Within r2SCAN+SOC, Rh$_2$ThB$_2$C [#139] is found to have a density of states within about 0.2 eV of the Fermi level of 0.177 states/eV per atom.